First-principles data

MnP-type iron arsenide (space group #62) (external pressure of 10 GPa) was studied in r2SCAN meta-GGA, where its magnetic moment equals 0.00 μB per atom.